Simulation summary

PET-MAD-S 1.6 (machine-learned potential) run on CaZnAl (space group C2/m, monoclinic) finished: formation energy from the elements = -0.34 eV per atom
DFT-LDA run on Sr2CaS3 (space group P-3m1, trigonal) (remark: doubtful: it includes the strain energy of another functional's geometry) finished: formation energy from the elements = -2.30 eV per atom
HSE06 hybrid DFT run on Au2ZnSiSe2S2 (space group C2, monoclinic) (remark: doubtful: it relaxed to a cell whose proportions differ from the given one's by over 8%) finished: formation energy from the elements = -0.40 eV per atom
DFT-LDA run on GaB4P5 (space group R3m) finished: formation energy from the elements = -0.30 eV per atom
DFT-LDA run on InGa6Sb7 (space group I-4m2, tetragonal) (remark: doubtful: it includes the strain energy of another functional's geometry) finished: formation energy from the elements = -0.09 eV per atom
HSE06+D3(BJ) run on Hf2SSe2Te (space group P3m1, trigonal) finished: formation energy from the elements = -1.47 eV per atom
SevenNet-0 (machine-learned potential) run on CaZnCuGe2 (space group I-4m2, tetragonal) finished: formation energy from the elements = -0.38 eV per atom
rSCAN run on SrCuAg (space group P-6m2, hexagonal) (remark: doubtful: it includes the strain energy of another functional's geometry) finished: formation energy from the elements = -0.14 eV per atom
HSE06 hybrid DFT run on YCu4Ag (space group F-43m, cubic) (remark: doubtful: it includes the strain energy of another functional's geometry) finished: formation energy from the elements = -0.22 eV per atom
SCAN+rVV10 run on Y2Pt2In (space group Immm, orthorhombic) finished: formation energy from the elements = -1.27 eV per atom
HSE06 hybrid DFT run on NbMo2 (space group Cmme, orthorhombic) (remark: doubtful: it includes the strain energy of another functional's geometry) finished: formation energy from the elements = -0.04 eV per atom
HSE06 hybrid DFT run on NbWIr2 (space group Pmmm, orthorhombic) (remark: doubtful: it includes the strain energy of another functional's geometry) finished: formation energy from the elements = -0.48 eV per atom
DFT-LDA run on LaTiPd2 (space group P4/mmm) (remark: doubtful: it includes the strain energy of another functional's geometry) finished: formation energy from the elements = -0.56 eV per atom
r2SCAN meta-GGA run on NbV3Pd8 (space group C2/m) finished: formation energy from the elements = -0.32 eV per atom
r²SCAN+SOC run on Cd3Au3Ag2 (space group C2/m, monoclinic) (remark: doubtful: it includes the strain energy of another functional's geometry) finished: formation energy from the elements = -0.15 eV per atom
DFT (PBEsol) run on NbGaF6 (space group R-3) finished: formation energy from the elements = -2.76 eV per atom